r²SCAN+rVV10 gives melt-quenched amorphous Y0.7Al0.11Zr0.1Hf0.09O1.324N0.181 (remark: a learned potential made the glass) a Cahill-Pohl minimum thermal conductivity at 300 K of 0.94 W/m·K, a Cahill-Pohl lower limit to the thermal conductivity at high T of 1.1 W/m·K, a longitudinal elastic wave speed of 5.42 km/s and a vT of 2.85 km/s.
r2SCAN predicts that a-Zr75Ni25 (remark: a learned potential made the glass) has a Kubo–Greenwood electrical resistivity at 300 K of 157 uOhm cm.
r²SCAN with HSE06's shift predicts that melt-quenched amorphous Sb57Te28Se15 (remark: a learned potential made the glass) has an index of refraction at 1550 nm of 5.219.
r²SCAN+rVV10 predicts that amorphous Al65Si16Hf10Zr9 oxide (remark: a learned potential made the glass; this method failed its lab check; its conductivities tend to be low) has an Allen–Feldman (AF) thermal conductivity at T = 300 K of 1.09 W/m·K and a 300 K thermal diffusivity of 0.460 mm²/s.